First-principles data

Task: estimate the PET-OMat, by classical dynamics result for GdCu3Al2 in Cmmm, no. 65 (element: Cu, temperature: 900, vacancies: 2) (remark: an upper limit).
Answer: log10 of the Cu tracer diffusion coefficient (or its upper bound) at 900 K with 2% Cu vacancies, from MD with a universal interatomic potential -8.64 cm²/s